Task: estimate the DD-r²SCAN result for Al-site Bi in α-Al2O3 (in its lowest form at each charge) (remark: not checked against measurements).
Answer: ΔV_rel (q = +1, EF = EV) 14.2 Å³ and V_rel (q = +1, EF = CBM) 22.2 Å³

Task: estimate the HSE result for Si-site Cu in low quartz (SiO2) (in its lowest form at each charge) (remark: not checked against measurements).
Answer: ΔV_rel (q = -2, EF = EV) 12.9 Å³ and V_rel (q = -2, EF = CBM) -20.8 Å³

Q: What does r²SCAN give for interstitial Al in diamond-cubic Ge (Fd-3m) (in the lowest form on its migration path) (remark: this method missed its lab check)?
A: The ΔV_rel (q = +1, EF = EV) is 22.4 Å³ and the V_rel (q = +1, EF = CBM) is 29.9 Å³.

Q: What does r²SCAN give for a S interstitial defect in 4H-SiC (P63mc) (in the lowest form on its migration path) (remark: a rival form or path lies close; not checked against measurements)?
A: The relaxation volume in charge state 0 is 18.4 Å³.

Task: estimate the r²SCAN result for an O interstitial defect in W (Im-3m) (most stable site, O next to 4 W) (remark: rough, from a coarse k-mesh).
Answer: relaxation volume ΔV_rel 9.4 Å³

Task: estimate the DD-r²SCAN result for Zr-site Sn in monoclinic ZrO2 (P21/c) (in its lowest form at each charge) (remark: not checked against measurements).
Answer: relaxation volume in charge state 0 -0.4 Å³, slope of the defect formation energy versus biaxial strain in the (001) plane (tensile positive) for charge state 0 49 meV/% and dE_f/dε (uniaxial stress ∥ [100], tensile ε > 0, q = 0) 4 meV/%

Q: What does HSE give for an In-on-Zn antisite defect in InGaZnO4 (P2/m) (with its cations ordered, in its lowest form at each charge) (remark: not checked against measurements)?
A: The ΔV_rel (q = +1, EF = EV) is 8.8 Å³, the V_rel (q = +1, EF = CBM) is 12.5 Å³, the sensitivity of the defect formation energy to biaxial tensile strain in the (001) plane, charge state +1, electron chemical potential at the VBM is 19 meV/% and the strain derivative of the defect formation energy under uniaxial tension along [100], charge state +1, Fermi level at the VBM is -8 meV/%.

Task: estimate the r²SCAN result for Al-site Si paired with a N interstitial in AlN (in its lowest form at each charge) (remark: the pair may not be bound; not checked against measurements).
Answer: ΔV_rel (q = +2, EF = EV) 9.5 Å³, V_rel (q = +2, EF = CBM) 23.0 Å³, sensitivity of the defect formation energy to biaxial tensile strain in the (001) plane, charge state +2, electron chemical potential at the VBM -35 meV/%, strain derivative of the defect formation energy for uniaxial stress along [100] (tensile strain positive), charge state +2, EF at the VBM, minimum over defect orientations -46 meV/% and maximum strain derivative of the defect formation energy over orientations, uniaxial tension along [100], charge state +2, Fermi level at the VBM 54 meV/%

Task: estimate the DD-r²SCAN result for Ti on Hf's site next to interstitial N in monoclinic HfO2 (P21/c) (in its lowest form at each charge) (remark: not checked against measurements).
Answer: ΔV_rel (q = -1, EF = EV) 4.9 Å³, V_rel (q = -1, EF = CBM) 3.7 Å³, sensitivity of the defect formation energy to biaxial tensile strain in the (001) plane, charge state -1, electron chemical potential at the VBM 89 meV/% and strain derivative of the defect formation energy under uniaxial tension along [100], charge state -1, Fermi level at the VBM -61 meV/%

Task: estimate the HSE result for La-site Sn in A-type La2O3 (in its lowest form at each charge) (remark: not checked against measurements).
Answer: ΔV_rel (q = -1, EF = EV) 2.6 Å³, V_rel (q = -1, EF = CBM) 1.8 Å³, sensitivity of the defect formation energy to biaxial tensile strain in the (001) plane, charge state -1, electron chemical potential at the VBM -46 meV/% and strain derivative of the defect formation energy under uniaxial tension along [100], charge state -1, Fermi level at the VBM -8 meV/%

Q: What does GGA-PBEsol give for Si-site Ge in FeSi-type CoSi (remark: a doubtful electronic state; not checked against measurements)?
A: The relaxation volume ΔV_rel is 2.7 Å³, the slope of the defect formation energy versus biaxial strain in the (001) plane (tensile positive) is -49 meV/% and the ∂E_form/∂ε for [100] uniaxial loading with free lateral relaxation, tensile strain positive is -17 meV/%.

Task: estimate the GGA-PBEsol result for Cd on Ti's site in C54 TiSi2 (Fddd) (remark: not checked against measurements).
Answer: relaxation volume ΔV_rel 7.8 Å³, slope of the defect formation energy versus biaxial strain in the (001) plane (tensile positive) -92 meV/% and ∂E_form/∂ε for [100] uniaxial loading with free lateral relaxation, tensile strain positive -15 meV/%